La4YSe5 (I4/m, tetragonal) by r2SCAN+rVV10 → electrons per atom (filled shells, La 5d) 2.2, electrons per atom (filled shells, La 4f) 0.2, band centre from the Fermi level (filled shells, La 4f) -2.26 eV, electrons per atom (filled shells, Y 4d) 2.0, electrons per atom (filled shells, Se 4p) 4.5, band centre from the Fermi level (filled shells, Se 4p) -4.60 eV
FePt3Ga (C2/c) by DFT (r2SCAN) → electrons per atom (filled shells, Fe 3d) 6.4, band centre from the Fermi level (filled shells, Fe 3d) -3.95 eV, electrons per atom (filled shells, Pt 5d) 9.0, band centre from the Fermi level (filled shells, Pt 5d) -3.65 eV, electrons per atom (filled shells, Ga 4s) 1.2, band centre from the Fermi level (filled shells, Ga 4s) -7.85 eV
WCrMn (Imma, orthorhombic) by DFT (r2SCAN) → electrons per atom (filled shells, W 5d) 5.0, band centre from the Fermi level (filled shells, W 5d) -2.75 eV, electrons per atom (filled shells, Cr 3d) 5.2, band centre from the Fermi level (filled shells, Cr 3d) -2.38 eV, electrons per atom (filled shells, Mn 3d) 5.8, band centre from the Fermi level (filled shells, Mn 3d) -2.53 eV
ordered Ba0.75Ca0.25Mg2 (R3m, rhombohedral) by DFT (r2SCAN) → electrons per atom (filled shells, Ba 5p) 6.0, band centre from the Fermi level (filled shells, Ba 5p) -14.06 eV